When Bi1 P2 S3 Sc6 (C2/m) is calculated with DFT (r2SCAN), the L* value is 64, the a* coordinate in CIELAB color space is 0.00, the CIELAB b* is -2 and the C*ab is 2.
When ZrMnNiSi2 (I-4m2) is calculated with DFT (r2SCAN), the L* value is 75, the a* coordinate in CIELAB color space is 2, the CIELAB b* is 2 and the C*ab is 3.
When Eu1 Ga1 Ge1 (P6_3/mmc) is calculated with DFT (r2SCAN), the L* value is 74, the a* coordinate in CIELAB color space is -2, the CIELAB b* is 3 and the C*ab is 3.
We ran DFT (r2SCAN) on Au1 Mg2 Pt1 (P4/mmm) and found that its L* value is 89, its a* coordinate in CIELAB color space is 0.00, its CIELAB b* is 1 and its C*ab is 1.
We ran DFT (r2SCAN) on Mo5 Ta1 (P4/mmm) and found that its L* value is 81, its a* coordinate in CIELAB color space is -1, its CIELAB b* is -1 and its C*ab is 1.
We ran DFT (r2SCAN) on ZrTi3Cu2 (P4mm) and found that its L* value is 83, its a* coordinate in CIELAB color space is -4, its CIELAB b* is 3 and its C*ab is 5.
We ran DFT (r2SCAN) on Al1 Si2 Tm2 (Immm) and found that its L* value is 76, its a* coordinate in CIELAB color space is 0.00, its CIELAB b* is 1 and its C*ab is 1.
When Ga2 La2 Pd1 (C2/m) is calculated with DFT (r2SCAN), the L* value is 81, the a* coordinate in CIELAB color space is -2, the CIELAB b* is 1 and the C*ab is 3.
When S1 Te1 Zr1 (C2/m) is calculated with r2SCAN+rVV10, the L* value is 71, the a* coordinate in CIELAB color space is 1, the CIELAB b* is 16 and the C*ab is 16.
We ran DFT (r2SCAN) on Ga9 La3 Rh2 (Immm) and found that its L* value is 80, its a* coordinate in CIELAB color space is -3, its CIELAB b* is 2 and its C*ab is 4.
We ran DFT (r2SCAN) on Cu2 Pd1 Zr1 (Cmcm) and found that its L* value is 79, its a* coordinate in CIELAB color space is -2, its CIELAB b* is 2 and its C*ab is 3.
We ran DFT (r2SCAN) on Y6As5P (C2/m) and found that its L* value is 66, its a* coordinate in CIELAB color space is 1, its CIELAB b* is 0.00 and its C*ab is 2.